| Formula | Symmetry | System | Functional | Result |
|---|---|---|---|---|
| 1T-PtSe2 | - | - | PBEsol | enthalpy of formation -0.41 eV/atom |
| Bi3InS6 | R3m | - | rMS-RPBEl | effective mass of electrons 0.23 m_0 |
| TiNb2Mo3 | Cmmm | under biaxial strain of +1.5% in the (010) plane, other dimensions fixed | BEEF-vdW | D(E) averaged from about 0.2 eV below to about 0.2 eV above EF 1.152 states/eV per atom; E_strain 8.558 meV per atom; average in-plane stress (tensile positive) 5.870 GPa |
| Ti2ZnN MAX phase | - | - | vdW-DF-cx | D(E) averaged from about 0.2 eV below to about 0.2 eV above EF 0.553 states/eV per atom |